First-principles data

- AuVO3 (Cm): DFT (r2SCAN) (remark: without LO-TO splitting) highest-frequency Γ mode without LO–TO splitting 956 cm-1